1. O⁺ fragment ion production via e⁻ + SO₂F₂ → SOF₂ + O⁺ + 2e⁻ in the gas phase: r²SCAN-D4//ωB97X-D3(BJ) (remark: not checked against measurements) thermochemical threshold energy at 0 K 17.99 eV
2. gas-phase dissociative ionization e⁻ + NiCp2 → NiCp + Cp⁺ + 2 e⁻: ωB97M-V//ωB97X-D3(BJ) (remark: not checked against measurements) thermochemical threshold energy at 0 K 11.70 eV
3. gas-phase dissociative ionization e⁻ + ZrCl2(NMe2)2 → ZrCl(NMe2)2 + Cl⁺ + 2 e⁻: r²SCAN-D4//ωB97X-D3(BJ) (remark: not checked against measurements) thermochemical threshold energy at 0 K 18.23 eV
4. the gas-phase dissociative ionization e⁻ + ClNO → NCl⁺ + O + 2 e⁻: B2GP-PLYP-D3(BJ)//ωB97X-D3(BJ) (remark: not checked against measurements) thermochemical threshold energy at 0 K 16.04 eV
5. gas-phase dissociative electron attachment e⁻ + ZrF4(OMe2) → ZrF3(OMe2)⁻ + F: ωB97M-V//ωB97X-D3(BJ) (remark: not checked against measurements) thermochemical threshold energy at 0 K 6.32 eV
6. gas-phase dissociative electron attachment e⁻ + PhCN → C7H4N⁻ (SMILES N#Cc1[c]cccc1) + H, parent molecule: benzonitrile: r²SCAN-D4//ωB97X-D3(BJ) (remark: not checked against measurements) thermochemical threshold energy at 0 K 2.92 eV
7. gas-phase dissociative ionization e⁻ + GeMe3(iPr) → GeMe2(iPr)⁺ + CH3 + 2 e⁻: PBE0-D3(BJ)//ωB97X-D3(BJ) (remark: not checked against measurements) thermochemical threshold energy at 0 K 9.49 eV
8. fragmentation of an isolated BF(OH)₂ molecule into BF(OH)⁻ and OH upon electron attachment: r²SCAN-D4//ωB97X-D3(BJ) (remark: not checked against measurements) thermochemical threshold energy at 0 K 5.55 eV
9. electron-impact ion-pair formation from gas-phase CrO₂Cl(NH₂) giving CrOCl(NH₂)⁺ and O⁻: B2GP-PLYP-D3(BJ)//ωB97X-D3(BJ) (remark: not checked against measurements; the double hybrid and the other functionals disagree) thermochemical threshold energy at 0 K 14.39 eV
10. gas-phase dissociative ionization e⁻ + V(OiPr)3 → V(OiPr)2 + OiPr⁺ (rearranged) + 2 e⁻: B2GP-PLYP-D3(BJ)//ωB97X-D3(BJ) (remark: not checked against measurements) thermochemical threshold energy at 0 K 9.14 eV
11. gas-phase dissociative ionization e⁻ + n-C6H14 → CH3CH2CHCH2CH2CH3⁺ + H + 2 e⁻, parent molecule: hexane: PBE0-D3(BJ)//ωB97X-D3(BJ) thermochemical threshold energy at 0 K 10.94 eV
12. gas-phase negative ion formation via e⁻ + RhH(PF₃) → Rh(PF₃)⁻ + H: r²SCAN-D4//ωB97X-D3(BJ) (remark: not checked against measurements) thermochemical threshold energy at 0 K 1.40 eV
13. I⁺ fragment ion production via e⁻ + AlFI → AlF + I⁺ + 2e⁻ in the gas phase: r²SCAN-D4//ωB97X-D3(BJ) (remark: not checked against measurements) thermochemical threshold energy at 0 K 12.19 eV
14. gas-phase electron-impact dissociative ionization e + IrCl₂(OH) → IrCl₂⁺ + OH + 2e: CCSD(T)//ωB97X-D3(BJ) (remark: not checked against measurements; a ground state's spin is unsure) thermochemical threshold energy at 0 K 12.58 eV
15. gas-phase negative ion formation via e⁻ + MoF₄Cl → MoF₃Cl⁻ + F: CCSD(T)//ωB97X-D3(BJ) (remark: not checked against measurements; some of this molecule's thresholds have a large triples correction) thermochemical threshold energy at 0 K 1.31 eV
16. the gas-phase dissociative ionization e⁻ + SiH3(nBu) → SiH3 + nBu⁺ (rearranged) + 2 e⁻: PBE0-D3(BJ)//ωB97X-D3(BJ) (remark: not checked against measurements) thermochemical threshold energy at 0 K 10.50 eV
17. gas-phase dissociative electron attachment e⁻ + CF3C≡CF → CF3⁻ + C2F, parent molecule: tetrafluoropropyne: PBE0-D3(BJ)//ωB97X-D3(BJ) (remark: not checked against measurements) thermochemical threshold energy at 0 K 3.78 eV
18. gas-phase dissociative ionization e⁻ + nBu → 1-C4H8⁺ + H + 2 e⁻, parent molecule: butyl radical: B2GP-PLYP-D3(BJ)//ωB97X-D3(BJ) (remark: not checked against measurements) thermochemical threshold energy at 0 K 10.73 eV
19. the gas-phase dissociative ionization e⁻ + Sr(OH) → Sr⁺ + OH + 2 e⁻: CCSD(T)//ωB97X-D3(BJ) (remark: not checked against measurements) thermochemical threshold energy at 0 K 9.71 eV
20. gas-phase dissociative electron attachment e⁻ + SiMe3(OH) → SiMe2(OH)⁻ + CH3: B2GP-PLYP-D3(BJ)//ωB97X-D3(BJ) (remark: not checked against measurements) thermochemical threshold energy at 0 K 3.04 eV
21. gas-phase dissociative ionization e⁻ + AsCl2(NHMe) → AsCl(NHMe)⁺ + Cl + 2 e⁻: CCSD(T)//ωB97X-D3(BJ) (remark: not checked against measurements) thermochemical threshold energy at 0 K 10.32 eV
22. the gas-phase dissociative ionization e⁻ + InCl2(NH3) → InCl2⁺ + NH3 + 2 e⁻: CCSD(T)//ωB97X-D3(BJ) (remark: not checked against measurements) thermochemical threshold energy at 0 K 9.01 eV
23. gas-phase dissociative electron attachment e⁻ + SiH2(SiMe3) → SiH(SiMe3)⁻ + H: ωB97M-V//ωB97X-D3(BJ) (remark: not checked against measurements) thermochemical threshold energy at 0 K 1.65 eV
24. gas-phase dissociative electron attachment e⁻ + HfMeCl3 → HfCl3 + CH3⁻: r²SCAN-D4//ωB97X-D3(BJ) (remark: not checked against measurements) thermochemical threshold energy at 0 K 3.33 eV